Computed values

With r2SCAN, we obtain for the Ba-Ag-Ga compound BaAg3Ga [Imma, #74] a mean Bader basin volume (Ba) of 29.6 Å³, a mean Bader basin volume (Ag) of 25.2 Å³ and a mean Bader basin volume (Ga) of 19.9 Å³.
With r2SCAN, we obtain for the Er-Au-Sn compound Er2Au2Sn [P42/mnm, #136] an absorption of a small sphere in water (400 to 700 nm) of 16 μm²/μm³ and an absorption of a small sphere in water (700 to 1350 nm) of 3.8 μm²/μm³.
With r2SCAN, we obtain for BaCa2MgNi [P4/mmm] a unscreened plasma energy of free electrons of 2.99 eV, a least unscreened plasma energy over polarisations of 2.88 eV, a lowest plasmon of 8.81 eV, a plasmonic quality −ε1/ε2 at 633 nm of 0.34, a sunlight absorbed by an opaque piece of 46 % and a daylight through a 10 nm film of 39 %.
Calculations on the V-W-Cr compound VWCr3 [Cmcm, #63] with r2SCAN yield a mean Bader basin volume (V) of 10.6 Å³, a mean Bader basin volume (W) of 18.6 Å³ and a mean Bader basin volume (Cr) of 12.2 Å³.